According to MACE-MPA-0 (machine-learned potential), SnGaInSrO6 (R3, #146) (remark: without LO-TO splitting) has a maximum zone-center phonon frequency (no LO-TO splitting) of 609 cm^-1.

At the PBEsol level, Cd2Si2P3As (C2, #5) (remark: without LO-TO splitting) shows a maximum zone-center phonon frequency (no LO-TO splitting) of 474 cm^-1.

According to PET-OMat-S (machine-learned potential), MgZr2ScN (P4/mmm, #123) (ε_biax = +2.4% in the (001) plane) (remark: without LO-TO splitting) has a maximum zone-center phonon frequency (no LO-TO splitting) of 524 cm^-1.

According to PET-OMat-S (machine-learned potential), Pd5Rh (P4/mmm, #123) (under biaxial strain of -3% in the (100) plane, other dimensions fixed) (remark: without LO-TO splitting) has a maximum zone-center phonon frequency (no LO-TO splitting) of 250 cm^-1.

According to rev-vdW-DF2, HfZrSe2Te2 (P2/m, #10) (lattice fixed to that of ZrTiSe2Te2) (remark: without LO-TO splitting) has a maximum zone-center phonon frequency (no LO-TO splitting) of 236 cm^-1.

At the EAM (force field) level, CoPtCu (P4/nmm) (remark: without LO-TO splitting) shows a maximum zone-center phonon frequency (no LO-TO splitting) of 281 cm^-1.

At the HSE06 level, LaSc2Ga3 (P4/mmm) (-1.6% biaxial strain in the (001) plane) (remark: without LO-TO splitting) shows a maximum zone-center phonon frequency (no LO-TO splitting) of 228 cm^-1.

According to r²SCAN, SnGeSiO6 (P312) (-3% biaxial strain in the (0001) plane) (remark: without LO-TO splitting) has a maximum zone-center phonon frequency (no LO-TO splitting) of 825 cm^-1.

At the r²SCAN+D3(BJ) level, Bi2S2Se (R-3m) (remark: without LO-TO splitting) shows a maximum zone-center phonon frequency (no LO-TO splitting) of 260 cm^-1.

At the r²SCAN level, RbSrBiBr6 (P312) (remark: without LO-TO splitting) shows a maximum zone-center phonon frequency (no LO-TO splitting) of 157 cm^-1.

At the PBEsol level, Heusler SnPd2Lu (applied [001]–[110] shear of +1.5%) (remark: without LO-TO splitting) shows a maximum zone-center phonon frequency (no LO-TO splitting) of 144 cm^-1.

At the rVV10 level, TiTeSe2S2 (P-1) (remark: without LO-TO splitting) shows a maximum zone-center phonon frequency (no LO-TO splitting) of 292 cm^-1.

At the PET-OMat-S (machine-learned potential) level, CsCl-type AlRh (uniaxial strain ∥ [110]: +1%) (remark: without LO-TO splitting) shows a maximum zone-center phonon frequency (no LO-TO splitting) of 278 cm^-1.

At the r²SCAN level, Al6InN7 (R3m, #160) (uniaxial [0001] strain of +1%, laterally clamped) (remark: without LO-TO splitting) shows a maximum zone-center phonon frequency (no LO-TO splitting) of 871 cm^-1.

At the HSE06 level, Co2CaSi2 (I4/mmm, #139) (uniaxial strain ∥ [110]: +3%) (remark: without LO-TO splitting) shows a maximum zone-center phonon frequency (no LO-TO splitting) of 393 cm^-1.

At the PBEsol+D3(BJ) level, BSe (R-3m, #166) (P = 1.5 GPa) (remark: without LO-TO splitting) shows a maximum zone-center phonon frequency (no LO-TO splitting) of 1069 cm^-1.